Computed values

According to DFT-PBEsol, D022 NbPd3 in I4/mmm has a frequency of the lowest Γ-point optical mode (negative values denote imaginary frequencies) of 154.5 cm⁻¹.
At the r2SCAN+D3(BJ) level, ordered InSbSe₀.₅S₀.₅Te₂ in #10 shows a volume per atom of 29.5 Å³ per atom.
At the PET-MAD-S 1.6 (machine-learned potential) level, Hf₂ScCu₃Al₆ in #12 shows a heat of formation of -0.38 eV/atom.
According to DFT-HSE06, AgInTe2O8 in C2/m has a calculated energy gap of 1.95 eV.
According to DFT-r2SCAN, Pb₃Zn₂STe₄ in #8 has a heat of formation of -0.42 eV/atom.
According to DD-RSH-CAM, ordered In₀.₂Ga₀.₈P₀.₂As₀.₈ in #160 ((0001) in-plane biaxial strain of -0.75%) has a calculated minimum direct band gap of 0.930 eV.
At the DFT-r2SCAN level, Al3BN2P2 in P-4m2 (+2.4% biaxial strain in the (001) plane, other dimensions held) shows a frequency of the lowest Γ-point optical mode (negative values denote imaginary frequencies) of 186.5 cm⁻¹.
According to HSE06+D3, nickel dioxide in #186 ((0001) in-plane biaxial strain of -0.75%) (remark: without LO-TO splitting) has a highest-frequency Γ mode without LO–TO splitting of 730 cm⁻¹.